Calculated properties

At the ωB97M-V//r2SCAN+rVV10 level, the reaction BH3(g) + H* → BH2* + H2(g) (exchange with a surface group; the two bonds swap partners) at a surface Si atom that is rebonded to a step on H-terminated Si(001)-(2×1) with rebonded SB steps (4.73 nm² surface cell) (remark: not checked against measurements; a higher saddle may lie on the way; the saddle covers only a later part of the step) shows an activation barrier (from the adsorbed state) of 0.65 eV and a transition-state energy (relative to the separated reactants) of 0.00 eV.

At the HSE06-D3(BJ)//r2SCAN+rVV10 level, the ligand transfer O* + Hacac → O-H* + acac*, which hands acac to a top Si atom (originally bonded to 4 O) on a-SiO2 carrying 1.4 free OH nm⁻² (1.45 nm² surface cell) (remark: not checked against measurements; a higher saddle may lie on the way; a lower path may exist; one patch of a glass that a learned potential made; the barrier may be largely the molecule's release from another site; the site is in a strained three-membered ring; the surface is metastable, as it has a lower form) shows an activation barrier (from the adsorbed state) of 1.74 eV, a transition-state energy (relative to the separated reactants) of 0.12 eV and a reverse barrier of 1.32 eV.